Calculated properties

When monoclinic CoPd2Sn6 [P21/c] is calculated with r²SCAN, the states at Fermi level with spin-orbit coupling is 0.45 per eV per atom.
We ran r²SCAN on tetragonal Sr2AuGa7 [P-4m2] and found that its states at Fermi level with spin-orbit coupling is 0.24 per eV per atom.